Simulation summary

Formula  Symmetry  Functional  Remark  mh* (harmonic average over directions) [m_e]
CuLa₂LiO₂S₂  P4̄m2  TASK  doubtful  0.992
BaAlGaO4  P1  vdW-DF3-opt2  doubtful  4.697
NbScCaBaO₆  F4̄3m  LDA  doubtful  1.308
CdPbSSe  P6₃mc  r2SCAN  -  0.814